First-principles data

compound	system	method	remark	electronic energy of the first intermediate relative to the separated reactants (adduct) [kJ/mol]
attack of H3PO4(aq) that breaks the Si–N bond of SiF3-NH2 (a cluster representing silicon nitride)	extra explicit waters: 3, etchant: 1 M, mechanism: associative	ωB97M-V/SMD//B3LYP-D4	this method missed its lab check	-45.2